Simulation summary

formula & space group & system & method & remark & result & experiment \\
\hline
Ta2Nb5 & C2/m & - & HSE & - & average DOS within approximately ±0.4 eV of the Fermi level 1.081 states/eV per atom & - \\
AlSe & P63mc & sheet, 2 layers & r2SCAN+D3(BJ) & - & IP 5.79 eV & - \\
Mg2Co3Ga & - & (10-10) film, about 8 Å thick (on the ordered crystal's own axes) & HSE & - & average DOS within approximately ±0.2 eV of the Fermi level 0.316 states/eV per atom; DOS spin polarization near E$_{F}$ 8.84 %; largest atomic spin magnetic moment 1.960 Bohr magnetons & - \\
AlB2-type vanadium diboride (10$\bar{1}$1) surface & P6/mmm & 7.8 Å film & r2SCAN+D3(BJ)-ATM & - & electron work function 4.60 eV & VB2 (P6/mmm): work function 3.88 eV \\
Cd$_{4}$HgS$_{2}$Se$_{3}$ & Cm & neutral selenium vacancy (next to 3 Cd and 1 Hg), 30-atom cell, from the pure elements & r²SCAN & - & formation energy 2.08 eV & - \\
BeHgZn2S4 & R3m & - & HSE & - & E$_{form}$ -0.74 eV per atom & - \\
AlB2-type CrB2 & P6/mmm & Sn substituting for Cr, 25% Sn & HSE & - & average DOS within approximately ±0.4 eV of the Fermi level 0.184 states/eV per atom; DOS spin polarization near E$_{F}$ -3.50 %; net spin magnetic moment per cell 8.429 Bohr magnetons; largest atomic spin magnetic moment 2.913 Bohr magnetons & - \\
WMo$_{2}$S$_{3}$Te$_{3}$ & Cm & - & r2SCAN+rVV10 & - & calculated electronic band gap 0.65 eV & - \\
Sc$_{3}$O & P6$_{3}$/mcm & neutral scandium self-interstitial, 24-atom cell & mBEEF & - & average DOS within approximately ±0.4 eV of the Fermi level 0.851 states/eV per atom & - \\
PtAg3 & Pm-3m & - & GGA-PBEsol & - & average DOS within approximately ±0.4 eV of the Fermi level 0.361 states/eV per atom & - \\
Sc3Si & Pnma & (110) surface, 8.2 Å film & GGA-PBEsol & - & electron work function 3.37 eV & - \\
Ca$_{2}$Ag$_{2}$Te$_{2}$ICl & C2/m & - & r2SCAN+D3(BJ) & - & crystal density 4.950 g/cm³; avg. NN distance r$_{NN}$ 2.855 Å; cell parameter a 27.89 Å; b 4.486 Å; unit-cell edge length c 7.727 Å; ∠(a, c) of the conventional cell 98.09 deg & - \\
Zn2In3 & P4/mbm & - & r²SCAN & - & E$_{form}$ 0.08 eV per atom & - \\
MAX-phase niobium gallium carbide & - & chlorine at the carbon position, 1 in 8 & TM & doubtful: it includes the strain energy of another functional's geometry & energy of substitution 4.03 eV & - \\
Pt$_{2}$GeBi (010) surface & Pbcm & 10.9 Å film & HSE & doubtful: it includes the strain energy of another functional's geometry & surface energy per unit area 0.74 J m⁻² & - \\
Y$_{2}$Sc$_{2}$In$_{3}$N$_{7}$ & R3m & neutral indium vacancy (site 1 of 3), 42-atom cell & r2SCAN+rVV10 & doubtful: the moment doesn't fit the electron count, so bands are partly filled on this k-mesh & net spin magnetic moment per cell 1.956 Bohr magnetons; largest atomic spin magnetic moment 0.368 Bohr magnetons & - \\
cuprous aluminum tetrachloride (CuAlCl$_{4}$) & I$\bar{4}$ & zinc at the aluminum position, 1 in 5 & GGA-PBEsol & - & net spin magnetic moment per cell 1 Bohr magnetons; largest atomic spin magnetic moment 0.169 Bohr magnetons & - \\
CuSn4 & P4/nbm & - & N12 & - & average DOS within approximately ±0.2 eV of the Fermi level 0.426 states/eV per atom & - \\
Ru$_{3}$CoRh$_{2}$Al$_{6}$ & Cmmm & - & SOGGA & - & average DOS within approximately ±0.4 eV of the Fermi level 0.505 states/eV per atom & - \\
PdP$_{2}$S$_{6}$ & C2 & - & HSE06+D3 & - & cell parameter a 5.762 Å; b 9.980 Å; unit-cell edge length c 6.853 Å; crystal density 3.159 g/cm³; avg. NN distance r$_{NN}$ 2.059 Å; ∠(a, c) of the conventional cell 105.7 deg & - \\
Mg3RhAg2 & P-3m1 & neutral Mg-on-Rh antisite, 48-atom cell, from the pure elements & GGA-PBEsol & - & formation energy 1.08 eV & - \\
MgCu$_{2}$TiS$_{4}$ & I$\bar{4}$ & - & PBEsol+DMFT & - & maximum long-time d-shell magnetic moment in the paramagnetic phase 0.000 Bohr magnetons; largest instantaneous d-shell magnetic moment 1.475 Bohr magnetons & - \\
Rh$_{2}$Au$_{3}$Zn$_{4}$ & P$\bar{3}$m1 & neutral rhodium antisite on the gold site (next to 6 Rh and 8 Zn), 36-atom cell, from the pure elements & HSE & doubtful: it includes the strain energy of another functional's geometry & formation energy -0.73 eV & - \\
SrH$_{2}$S$_{2}$ & P$\bar{3}$m1 & 2D sheet, 4 layers & BEEF-vdW & - & energy of cleavage 0.16 J m⁻² & - \\